Simulation summary

[RPBE] rhombohedral Mg₂Ti₃Pd₂₃ (R3̄m), (0001) face, slab: large: DFT (RPBE) adsorption energy for H* = -0.43 eV, RPBE-calculated adsorption energy E_ads for OH = 1.01 eV, ΔE_H* − ΔE_OH* from RPBE = -1.44 eV
[RPBE] rhombohedral Mo₃S₃I (R3̄), (101̄1) face: DFT (RPBE) adsorption energy for H* = 0.30 eV, RPBE-calculated adsorption energy E_ads for OH = 0.18 eV, ΔE_H* − ΔE_OH* from RPBE = 0.11 eV
[RPBE] E-phase TiNiSi, (101) face, slab: large: DFT (RPBE) adsorption energy for H* = -0.79 eV
[RPBE] C54 titanium digermanide, (311) face: DFT (RPBE) adsorption energy for H* = -0.06 eV
[RPBE] CoNiSi4 (P4/mmm), (101) surface: DFT (RPBE) adsorption energy for H* = -0.11 eV, RPBE-calculated adsorption energy E_ads for OH = -0.28 eV, ΔE_H* − ΔE_OH* from RPBE = 0.17 eV
[RPBE] trigonal Ti₄Pt₁₃Au₃ (P3̄m1), (0001) face, slab: large: DFT (RPBE) adsorption energy for H* = -0.14 eV, RPBE-calculated adsorption energy E_ads for OH = 1.20 eV, ΔE_H* − ΔE_OH* from RPBE = -1.34 eV
[RPBE] cubic Ir₃Cd₂P (P4₁32), (110) face: DFT (RPBE) adsorption energy for H* = -0.66 eV
[RPBE] tetragonal Pt₃Al (P4/mbm), (101) face: DFT (RPBE) adsorption energy for H* = -0.38 eV, RPBE-calculated adsorption energy E_ads for OH = 0.00 eV, ΔE_H* − ΔE_OH* from RPBE = -0.38 eV
[RPBE] CeCu3Mn4O12 (Im-3), (110) surface, slab: large: DFT (RPBE) adsorption energy for H* = -1.32 eV, DFT (RPBE) adsorption energy for Cl* = -0.15 eV, ΔE_H* − ΔE_Cl* (RPBE) = -1.18 eV
[RPBE] monoclinic Rh₂SnTe (P2₁/c), (100) face: DFT (RPBE) adsorption energy for H* = -0.21 eV
[RPBE] hexagonal Au₂Sn₃ (P6₃/mmc), (101̄0) face, slab: large: DFT (RPBE) adsorption energy for H* = 0.44 eV, DFT (RPBE) adsorption energy for O* = 0.98 eV, ΔE_H* − ΔE_O* (RPBE) = -0.55 eV
[RPBE] half-Heusler TaRuSb, (110) face: DFT (RPBE) adsorption energy for H* = -0.56 eV
[RPBE] MnIr2Pd (P4/nmm), (001) surface, slab: large: DFT (RPBE) adsorption energy for H* = -0.14 eV
[RPBE] Heusler LiIrGa₂, (110) face: DFT (RPBE) adsorption energy for H* = -0.20 eV
[RPBE] hexagonal TaRu₃ (P6̄m2), (0001) face: DFT (RPBE) adsorption energy for H* = -0.54 eV
[RPBE] rhombohedral Rh₅Pt₂ (R3̄m), (0001) face: DFT (RPBE) adsorption energy for H* = -0.13 eV
[RPBE] CuGe64 (R-3m), (10-11) surface: DFT (RPBE) adsorption energy for H* = -0.42 eV
[RPBE] Pd5Cd (C2/m), (001) surface: DFT (RPBE) adsorption energy for H* = -0.46 eV, DFT (RPBE) adsorption energy for S* = -1.41 eV, ΔE_H* − ΔE_S* (RPBE) = 0.95 eV
[RPBE] hexagonal tricopper arsenide (P6₃/mmc), (101̄0) face (remark: relaxed again to a volume 9% larger than its try's): DFT (RPBE) adsorption energy for H* = 0.00 eV, RPBE-calculated adsorption energy E_ads for CO = -0.57 eV, ΔE_H* − ΔE_CO* from RPBE = 0.58 eV
[RPBE] cubic ScNiAs (F4̄3m), (100) face: DFT (RPBE) adsorption energy for H* = -0.32 eV
[RPBE] cubic Mn₄Ir₇Ge₆ (Im3̄m), (211) face: DFT (RPBE) adsorption energy for H* = -0.54 eV, RPBE-calculated adsorption energy E_ads for OH = -0.34 eV, ΔE_H* − ΔE_OH* from RPBE = -0.20 eV
[RPBE] tetragonal Rh₂ZnTe (P4/nmm), (001) face, slab: large: DFT (RPBE) adsorption energy for H* = -0.12 eV, RPBE-calculated adsorption energy E_ads for OOH = 4.76 eV, ΔE_H* − ΔE_OOH* from RPBE = -4.88 eV
[RPBE] rhombohedral WRuPd (R3̄m), (0001) face: DFT (RPBE) adsorption energy for H* = 0.12 eV, RPBE-calculated adsorption energy E_ads for CO = -0.78 eV, ΔE_H* − ΔE_CO* from RPBE = 0.90 eV
[RPBE] rhombohedral Fe₃Ni₂Al₅ (R3̄m), (112̄0) face, slab: large: DFT (RPBE) adsorption energy for H* = -0.60 eV, DFT (RPBE) adsorption energy for N* = -1.21 eV, ΔE_H* − ΔE_N* (RPBE) = 0.61 eV